Computed values

PBEsol gives BaN6 (Fddd) an electron effective mass of 0.80 m_e.
PBEsol predicts that Hf5GeN8 (R-3m) has an electron effective mass of 0.26 m_e.
r2SCAN predicts that monoclinic Br2 Ca1 Cl2 In1 Tl1 (Cm, #8) has an electron effective mass of 0.57 m_e.
PBEsol gives rhombohedral Ba4 Mg1 Se5 (R-3m, #166) an electron effective mass of 0.41 m_e.